CH<sub>3</sub>CH(CH<sub>3</sub>)OH(ads) → CH<sub>3</sub>CH(CH<sub>3</sub>)O(ads) + H(ads) on Ru(0001) at a PhEt precoverage of 1.3 nm⁻², 1.59 nm² cell, PhEt: ethylbenzene / harmonic transition-state theory on rev-vdW-DF2 (remark: this method missed its lab check on clean surfaces' barriers; any barrier to entering the layer is left out; may be too fast, as any rise to the separated fragments isn't counted) / log10 of the reaction probability per collision from the gas (300 °C, if the layer doesn't block it): -0.5